Simulation summary

r2SCAN shifted to the HSE06 gap with spin–orbit coupling run on PbB2O3F2 in P31m finished: onset of direct absorption at 1 per μm = 6.24 eV, theoretical onset above band gap = 0.17 eV, onset of direct absorption at 10 per μm = 6.26 eV, direct absorption at 589 nm = 0.00 per μm, efficiency of an ideal solar cell 0.5 μm thick by direct absorption = 0.0 %